DFT results

We ran r2SCAN+rVV10 on ZrTh2Sr3As6 (C2/m) and found that its V_zz(Th) is 4.31 ×10²¹ V/m², its asymmetry parameter of the electric field gradient at Th is 0.03, its magnitude of the Th quadrupole coupling constant is 324 MHz, its highest zero-field quadrupole resonance frequency of the Th nuclei is 97.2 MHz, its V_zz(Zr) is -0.129 ×10²¹ V/m² and its asymmetry parameter of the electric field gradient at Zr is 0.72. We ran r2SCAN shifted to the HSE06 gap on KAsO3 (Pbcn) and found that its direct absorption onset at α = 1 μm⁻¹ is 5.68 eV, its calculated blueshift of the absorption onset from the bandgap is 0.36 eV, its direct absorption onset at α = 10 μm⁻¹ is 6.29 eV, its absorption coefficient at 589 nm from direct transitions is 0.00 per μm and its photovoltaic efficiency limit of a 0.5 μm film from direct optical transitions is 0.0 %. We ran r2SCAN on SrAgSi (P-6m2) and found that its reflectivity at 450 nm is 55 %, its reflectivity at 550 nm is 63 %, its reflectivity at 633 nm is 56 % and its reflectivity at 650 nm is 53 %. We ran r2SCAN on CrWTa2 (P4/mmm) and found that its ε_1 at 633 nm is 1.5 and its dielectric loss factor ε″ at 633 nm wavelength is 19. When Bi4Pd3Zr3 (I-43d) is calculated with r2SCAN, the B/G is 2.58, the P-wave velocity V_P is 3.95 km/s, the speed of sound (transverse waves) is 2.00 km/s, the mean sound velocity v_m is 2.24 km/s, the Debye characteristic temperature is 237 K and the minimum lattice thermal conductivity κ_min is 0.56 W/(m K). We ran r2SCAN on PtBaGe2 (Cmcm) and found that its second-order elastic constant C11 is 106 GPa, its second-order elastic constant C12 is 43.2 GPa, its second-order elastic constant C13 is 55.1 GPa, its second-order elastic constant C22 is 133 GPa, its second-order elastic constant C23 is 69.3 GPa and its second-order elastic constant C33 is 117 GPa. When NpSr2O5 (C2/c) is calculated with r2SCAN, the electron effective mass along c is 1.9 m_e. When IrLiNa2O4 (P2/m) is calculated with r2SCAN, the m*_h (∥ [10−1]) is 2.1 m_e, the hole effective mass along b is 2.9 m_e and the effective mass of holes at an angle of 2° to [101] is 3.4 m_e. We ran r2SCAN+rVV10 on RbAgMnSe2 (Cmme) and found that its rubidium 4p occupation number per atom is 6.0, its centroid of the occupied Rb 4p PDOS (E_VBM = 0) is -11.07 eV, its silver 4d occupation number per atom is 9.8, its centroid of the occupied Ag 4d PDOS (E_VBM = 0) is -3.75 eV, its manganese 3d occupation number per atom is 5.4 and its centroid of the occupied Mn 3d PDOS (E_VBM = 0) is -2.44 eV. When La3SeS2 (Immm) is calculated with r2SCAN+rVV10, the mean Bader charge on lanthanum atoms is 1.56 e, the mean Bader charge on selenium atoms is -1.51 e and the mean Bader charge on sulfur atoms is -1.59 e. When C4H4BrCu3N6 (P-1) is calculated with r2SCAN+rVV10, the electron m* at 2° relative to [1−1−1] is 1.1 m_e, the electron m* at 30° relative to [11−1] is 2.5 m_e and the effective electron mass at 24° to the a direction is 8.8 m_e. We ran r2SCAN+rVV10 on rhombohedral SbI3 (R-3) and found that its hole effective mass in the ab plane is 2.0 m_e and its m*_h,∥c is 2.7 m_e.